First-principles data

Calculations on the oxidation of the Ge-Si bond in the SiGe cluster model Ge(SiH₃)(OH)₂-SiH₃ by aqueous peracetic acid (3 extra explicit H2O, [etchant] = 1 M, multistep oxidation pathway) with B3LYP-D4/C-PCM (remark: this method missed its lab check; ωB97M-V's barriers for Ge and SiGe are far above those from measured etch rates) yield an increase in Gibbs energy at 25 °C across the pair of points setting the barrier in ωB97M-V of 67.9 kJ/mol.